First-principles data

compound & symmetry & lab value & functional & formation energy per atom [eV per atom] \\
\hline
Y$_{3}$WO$_{9}$B & P6$_{3}$ & - & DFT-r2SCAN & -3.33 \\
InPt$_{2}$Sb & P$\bar{6}$m2 & - & DFT-r2SCAN & -0.57 \\
Sb$_{2}$Te$_{3}$ & C2/m & Sb2Te3 (rhombohedral, R-3m): formation enthalpy -56.5 kJ/mol (298 K) & r²SCAN+rVV10 & -0.13 \\
PdGeSe & P2$_{1}$/c & - & DFT-r2SCAN & -0.43 \\
Cs$_{3}$AgSe$_{2}$O$_{8}$ & P$\bar{3}$m1 & - & DFT-r2SCAN & -1.28 \\
Sc$_{8}$C$_{3}$OS$_{3}$ & R$\bar{3}$m & - & DFT-r2SCAN & -1.67 \\
Rb3SrNp2O9 & P-3m1 & - & DFT-r2SCAN & -2.72 \\
IrMn$_{3}$ & Cmcm & - & DFT-r2SCAN & -0.35 \\